Simulation summary

| crystal | symmetry | functional | result |
|---|---|---|---|
| orthorhombic YAu6Zn6 intermetallic | No. 71 | r²SCAN | states at the Fermi level per eV per atom of its element (Y 4d) 0.78; states at the Fermi level per eV per atom of its element (Au 5d) 0.065; states at the Fermi level per eV per atom of its element (Zn 3d) 0.007 |
| orthorhombic Pd2ZrSi (palladium zirconium silicide) | No. 63 | r²SCAN | states at the Fermi level per eV per atom of its element (Pd 4d) 0.32; states at the Fermi level per eV per atom of its element (Zr 4d) 0.97; states at the Fermi level per eV per atom of its element (Si 3p) 0.46 |